Simulation summary

We ran SCAN on Ta2Se5 (C2/m) (remark: doubtful: it includes the strain energy of another functional's geometry) and found that its formation energy from the elements is -0.58 eV per atom.
When ordered Ga0.4Al0.6As0.4P0.6 (Cm) is calculated with DFT-LDA, the formation energy from the elements is -0.47 eV per atom.
We ran GGA-PBEsol on Al2GeSiO7 (Cm) and found that its formation energy from the elements is -2.60 eV per atom.
We ran WC on ordered Hf0.5Ti0.5N (P-3m1) (remark: doubtful: it includes the strain energy of another functional's geometry) and found that its formation energy from the elements is -1.59 eV per atom.
When In3GaSe4 (Cm) is calculated with PBEsol+D3 (remark: doubtful: it includes the strain energy of another functional's geometry), the formation energy from the elements is -0.49 eV per atom.
We ran GGA-PBE on ordered In0.5Ga1.5NAs (Pm) and found that its formation energy from the elements is -0.09 eV per atom.
We ran PW91 on TaTiMo10 (I4/mmm) and found that its formation energy from the elements is -0.10 eV per atom.
We ran SevenNet-0 (machine-learned potential) on ZrMoP (P-62m) and found that its formation energy from the elements is -1.03 eV per atom.
We ran GGA-PBEsol on thortveitite-type indium pyrosilicate (remark: doubtful: it includes the strain energy of another functional's geometry) and found that its formation energy from the elements is -2.27 eV per atom.
When Au9Cd3Sn2Pb (R3) is calculated with revPBE, the formation energy from the elements is -0.07 eV per atom.
We ran r2SCAN+D3(BJ) on ordered Ga0.5Al0.5P (Pmc2_1) (remark: doubtful: it includes the strain energy of another functional's geometry) and found that its formation energy from the elements is -0.61 eV per atom.
We ran PBE+D3 on a sheet of ordered In0.375Ga0.625Se (Cm) (1L) (remark: doubtful: it includes the strain energy of another functional's geometry) and found that its formation energy from the elements is -0.53 eV per atom.
When CsRbKScH6 (F-43m) is calculated with GGA-PBE, the formation energy from the elements is -0.29 eV per atom.
When WMo2ReS8 (Imm2) is calculated with PBE+D3(BJ), the formation energy from the elements is -0.84 eV per atom.
We ran PET-MAD-S 1.6 (machine-learned potential) on Ag2Au3In5 (Pm) and found that its formation energy from the elements is -0.13 eV per atom.
We ran PET-MAD-S 1.6 (machine-learned potential) on Sn2PbS3 (P-3m1) and found that its formation energy from the elements is -0.52 eV per atom.